[r²SCAN+U] MnVO(PO4) (P-1): me* = 12.00 m_e
[r2SCAN] Ba2MgRhO6 (Fm-3m): me* = 1.00 m_e
[r²SCAN+U] hexagonal Li2Cr3NbO8 (#186): me* = 8.70 m_e
[r2SCAN] orthorhombic Cs2CdSn (#63): me* = 0.56 m_e
[r2SCAN] cubic K2PbNpO6 (#225): me* = 1.70 m_e
[r2SCAN] monoclinic ordered K0.5Li0.5NdMo2O8 (#15): me* = 16.00 m_e
[r2SCAN] trigonal BaMg2MnH8 (#164): me* = 7.40 m_e
[r²SCAN+rVV10] BaSrMgAsP (Cmc21): me* = 0.51 m_e
[r²SCAN+rVV10] monoclinic C4H10N4O2 (#15): me* = 16.00 m_e
[r²SCAN+U] orthorhombic LiCoPaO4 (#74): me* = 11.00 m_e
[r²SCAN+U] monoclinic MgV2O4 (#8): me* = 21.00 m_e
[r²SCAN+rVV10] monoclinic Tl5PaS5 (#12): me* = 1.10 m_e
[r2SCAN] monoclinic ZnSeF (#5): me* = 0.49 m_e
[r2SCAN] monoclinic NaAlH2 (#6): me* = 0.55 m_e
[r²SCAN+rVV10] RbYHgTe3 (Cmcm): me* = 0.30 m_e
[r²SCAN+rVV10] Y2Te3 (Fddd): me* = 0.34 m_e
[r²SCAN+rVV10] monoclinic GaUBr6 (#12): me* = 5.50 m_e
[r²SCAN+rVV10] WO(P2O7) (C2/m): me* = 1.30 m_e
[r2SCAN] Gd2Pd2O7 (Fd-3m): me* = 1.10 m_e
[r2SCAN] Sr2GaNbO6 (C2/m): me* = 2.00 m_e
[r2SCAN] rhombohedral ordered Ga0.5Al1.5O3 (#148): me* = 0.40 m_e
[r2SCAN] cubic Ca2Ta2O7 (#227): me* = 0.85 m_e
[r²SCAN+rVV10] triclinic C19H15ClN2O (#2): me* = 7.60 m_e
[r2SCAN] monoclinic AgRhF4 (#15): me* = 2.80 m_e